DFT results

crystal  symmetry  functional  result
monoclinic LaPt2Ge2  P21/c  r2SCAN  NN Pt–Ge separation 2.49 Å; NN La–Pt separation 3.19 Å
ScPt2Zn4  P42/mnm  r2SCAN  smallest zinc–zinc separation d_min 2.53 Å; NN Pt–Zn separation 2.55 Å; NN Sc–Pt separation 2.85 Å
Nb5Pt4Au  P4/mmm  r2SCAN  smallest gold–gold separation d_min 2.81 Å; smallest niobium–niobium separation d_min 2.81 Å; smallest platinum–platinum separation d_min 2.81 Å
BiAl2BO6  C2/c  r2SCAN  NN B–O separation 1.45 Å; NN Al–O separation 1.74 Å; NN Bi–O separation 2.31 Å
C6H16Cl4MnN2  P21/m  r2SCAN+rVV10  NN N–H separation 1.04 Å; NN H–C separation 1.09 Å; NN Mn–Cl separation 2.32 Å
YNiBi2  P4/nmm  r2SCAN  NN Ni–Bi separation 2.64 Å; NN Y–Ni separation 3.12 Å; smallest bismuth–bismuth separation d_min 3.20 Å
C10H11NO2S  P-1  r2SCAN+rVV10  NN H–N separation 1.02 Å; NN C–H separation 1.08 Å; NN C–O separation 1.23 Å; NN C–N separation 1.35 Å; smallest carbon–carbon separation d_min 1.38 Å; NN C–S separation 1.67 Å
Ca2Pt4Al3Si  P-4m2  r2SCAN  NN Pt–Al separation 2.48 Å; NN Pt–Si separation 2.48 Å; NN Ca–Pt separation 3.19 Å
Nb5Mn4Fe  P4/mmm  r2SCAN  NN Nb–Mn separation 2.64 Å; NN Nb–Fe separation 2.66 Å
K2NaNpBr6  P21/c  r2SCAN+rVV10  NN Np–Br separation 2.88 Å; NN Na–Br separation 2.90 Å; NN K–Br separation 3.25 Å
C15H12N2OS  P-1  r2SCAN+rVV10  NN H–N separation 1.02 Å; NN C–H separation 1.08 Å; NN C–O separation 1.22 Å; NN C–N separation 1.35 Å; smallest carbon–carbon separation d_min 1.38 Å; NN C–S separation 1.68 Å
C6H6CoN8O4  C2/c  r2SCAN+rVV10  NN C–H separation 1.08 Å; NN C–O separation 1.25 Å; smallest nitrogen–nitrogen separation d_min 1.29 Å; NN C–N separation 1.32 Å; NN Co–O separation 2.05 Å
CaRh3Si2  P6/mmm  r2SCAN  NN Rh–Si separation 2.40 Å; NN Ca–Si separation 3.23 Å
C3H9Br2N  P21/c  r2SCAN+rVV10  NN H–N separation 1.04 Å; NN C–H separation 1.09 Å; NN C–Br separation 1.97 Å; NN H–Br separation 2.22 Å
laurionite-type lead hydroxyiodide  -  r2SCAN  NN O–H separation 0.97 Å; NN Pb–O separation 2.38 Å; NN H–I separation 3.06 Å
Na2UTe3  C2/m  r2SCAN+rVV10  NN U–Te separation 3.06 Å; NN Na–Te separation 3.13 Å